{"formula": "amorphous SnO2", "case": "one Ar atom", "xc": "rev-vdW-DF2 on r2SCAN+rVV10 geometries", "remark": "not checked against measurements; a learned potential made the glass", "solution energy at the lowest site (from the free gas, negative if bound, median over 5 cells) [eV]": 2.17}
{"formula": "amorphous SiO2 with 4.1 OH per nm²", "case": "band of the O-H stretch of hydrogen-bonded OH bonded to Si (the higher in wavenumber of 2 such; one mode per cell) at the reacting site after the step O-H* + O-Ru(C5H5)* → (O)2Ru* + CpH (earlier: RuCp2 binds at O-H and loses Cp as CpH), 1.5 nm² cell", "xc": "r2SCAN+rVV10", "remark": "such values missed their lab check in r2SCAN+rVV10; one small patch, and a learned potential made the glass; the product may have lower forms", "harmonic wavenumber [cm-1]": 3696, "harmonic wavenumber with D in place of H [cm-1]": 2689}
{"formula": "3C-silicon carbide", "case": "C_i defect, net magnetization 0 μB (q = +2), 1 μB (q = +1)", "xc": "r2SCAN + one-dimensional multiphonon theory with HSE06 coupling", "remark": "the carrier changes its orbital on the way; such values missed their lab check badly, and real capture can be far faster", "direct multiphonon capture cross-section at 300 K (hole capture at charge +1) [cm²]": 5e-19}
{"formula": "a-Ga-Zn-O (Ga:Zn = 2:1) containing an O_i defect", "case": "average over sites", "xc": "HISS + transition-state theory with r2SCAN prefactors", "remark": "a learned potential made the glass; not checked against measurements; a lower hop is often missed", "log10 of the lowest-barrier hop's rate per second (charge -2, the spare oxide ion moves on, at 100 °C)": -0.8, "log10 of the lowest-barrier hop's rate per second (charge -2, the spare oxide ion moves on, at 250 °C)": 3.3, "log10 of the lowest-barrier hop's rate per second (charge -2, the spare oxide ion moves on, at 400 °C)": 5.5}